{"formula": "CaY2ZrO6", "sg": "R3", "case": "O vacancy, site 9b at 0.06 0.67 0.27", "xc": "r2SCAN with HSE06 band edges", "remark": "further charges may be stable", "(2-/1-) charge transition level above the VBM [eV]": 5.92, "(2-/1-) charge transition level below the CBM [eV]": 0.31}
{"formula": "AgBa2O8P2", "sg": "No. 12", "case": "(20-1)-oriented surface, terminated by Ba over O, from the bulk band edges", "xc": "hybrid DFT (HSE06)", "electron affinity [eV]": 3.18}
{"formula": "OSeTe", "sg": "No. 11", "case": "(100)-oriented surface, terminated by Se over O", "xc": "r2SCAN+rVV10", "surface relaxation Δz of the outer Se atoms (relative to the slab center, outward positive) [angstrom]": 0.15}
{"formula": "bismuth indium sulfide Bi2In4S9", "sg": "No. 11", "case": "(001)-oriented surface, terminated by Bi over S (out of InS2), S, InS (out of InS2) and In, from the bulk band edges", "xc": "r2SCAN+rVV10", "ionization potential [eV]": 4.40}
{"formula": "MAB phase manganese aluminum boride", "case": "V(Mn)^×, in the manganese-rich limit", "xc": "DFT (r2SCAN)", "defect formation enthalpy ΔH_f [eV]": 1.91}
{"formula": "C3H12NNaO8P2", "sg": "P-1", "case": "(010) surface, ending in O over H", "xc": "r2SCAN+rVV10", "γ_surf [J/m^2]": 0.41}
{"formula": "Rb2Pt(CN)4 (rubidium tetracyanoplatinate(II))", "sg": "No. 74", "case": "(100)-oriented surface, terminated by half a plane of Rb over N, from the bulk band edges", "xc": "hybrid DFT (HSE06)", "ionization potential [eV]": 5.41}
{"formula": "uranium iron phosphide UFe4P12", "sg": "No. 204", "case": "(110)-oriented surface, terminated by half a plane of P over Fe2P2, from the bulk band edges", "xc": "DFT (r2SCAN)", "electron affinity [eV]": 4.63}
{"formula": "double perovskite barium indium niobate", "case": "W(Nb)", "xc": "hybrid DFT (HSE06)", "remark": "further charges may be stable", "(0/1+) charge transition level above the VBM [eV]": 3.82, "(0/1+) charge transition level below the CBM [eV]": 1.30, "(1-/0) charge transition level above the VBM [eV]": 4.41, "(1-/0) charge transition level below the CBM [eV]": 0.71}
{"formula": "alpha-quartz silicon dioxide", "case": "V(Si)-As(Si) pair", "xc": "hybrid DFT (HSE06)", "remark": "As_Si–v_Si(-1) has rearranged away from the named sites; the host may rearrange around As_Si–v_Si(-1); the host may rearrange around v_Si(-2)", "binding energy (isolated defects minus complex) for As(Si)^• + V(Si)′′ -> (As(Si)-V(Si))′ [eV]": 3.67}
{"formula": "MgHgZn2Se4", "sg": "I-42m", "case": "(102) surface, ending in MgHgZn2Se4 over MgHgZn2Se4, from the bulk band edges", "xc": "r2SCAN+rVV10", "electron affinity [eV]": 4.52}
{"formula": "HfSiO4 (hafnium orthosilicate)", "sg": "No. 141", "case": "H(i)-V(Hf) pair", "xc": "PBE0", "remark": "the host may rearrange around v_Hf–H_i(+1)", "binding energy (isolated defects minus complex) for V(Hf)^× + H(i)^• -> (V(Hf)-H(i))^• [eV]": 1.86}
{"formula": "Cd2MgSSe2", "sg": "No. 36", "case": "Se(S), growth conditions most conducive to defect formation", "xc": "r2SCAN+rVV10 with HSE06 band edges", "remark": "Its formation energy is below zero at every Fermi level, so either the crystal takes up this defect in bulk, or a competing phase that would limit it isn't listed", "E_form at the VBM (q = 0) [eV]": -0.22}
{"formula": "Zr(S0.628O0.372)2", "sg": "No. 164", "case": "random alloy", "xc": "hybrid DFT (HSE06)", "remark": "The cell didn't keep the structure that is given, since its atoms lie 0.35 Å (rms) from their sites, so its values are those of a distorted form", "calculated energy gap [eV]": 2.36}
{"formula": "C9H4FeN2O4", "sg": "No. 14", "case": "(10-3)-oriented surface, terminated by O (out of ON) over H, C (out of FeC2ON), half a plane of C4O2H2, FeCON (out of FeC2ON), C2OH, ON, C6H2, N (out of ON) and C2OH, from the bulk band edges", "xc": "hybrid DFT (HSE06)", "electron affinity [eV]": 3.10}
{"formula": "α-Si3N4", "sg": "P31c", "case": "interstitial Cr", "xc": "r2SCAN with HSE06 band edges", "remark": "further charges may be stable", "no-phonon line energy for electron trapping by the defect in charge state +2 [eV]": 4.08, "reorganization energy for electron capture by the q = +2 defect [eV]": 1.03, "average vibrational quantum for electron capture by a centre of charge +2 [meV]": 64, "lower bound on the electron–phonon coupling strength (Huang–Rhys S) for electron capture at defect charge +2": 16.1, "classical electron capture barrier for charge state +2 [eV]": 2.25, "luminescence peak if a centre of charge +2 captures an electron radiatively [eV]": 3.04}